Experimentally, Sn (I41/amd) has a shear modulus of 18.4 GPa (cast). Experimentally, Sn (tetragonal (white tin), I41/amd) has a Young's modulus of 53 GPa. When bct Sn (space group No. 139) is calculated with AM05, the DOS near EF (about ±0.2 eV) is 0.531 states/eV per atom, the average electron speed at the Fermi level is 15.39 10⁵ m/s, the Hill shear modulus is 13.43 GPa, the modulus of elasticity (Hill average) is 37.30 GPa, the C11 is 61.14 GPa and the C12 is 49.58 GPa. We ran HSE06+D3 on C6H17AsN2O5 (space group P-1) and found that its effective mass of electrons is 0.81 m_0. We ran r2SCAN meta-GGA on Al6Ge5 (space group No. 167) and found that its C13 is 35.12 GPa, its C33 is 178.0 GPa, its C44 is 42.78 GPa, its ν_VRH is 0.227, its vL (polycrystal) is 5.991 km s⁻¹ and its transverse elastic wave velocity in the polycrystal is 3.560 km s⁻¹. When CaLaY2Te4 (space group No. 10) is calculated with HSE06 hybrid DFT (remark: doubtful: it includes the strain energy of another functional's geometry), the heat of formation is -1.66 eV/atom. When ordered Nb0.8Ta0.2C (space group No. 87) is calculated with r2SCAN meta-GGA, the volume per atom is 11.2 Å^3/atom. When TaCo2Al5 (space group No. 139) is calculated with HISS+SOC (remark: without LO-TO splitting), the ω_max(Γ) is 413 cm⁻¹. When Mg4CdHgS6 (space group No. 10) is calculated with DFT (PBEsol) (remark: doubtful), the ε∞ (isotropic average) is 7.229 and the n∞ (orientational average) is 2.689. When ScTa2Al4 (space group No. 139) is calculated with PET-MAD-S 1.6 (machine-learned potential), the compression modulus is 117 GPa.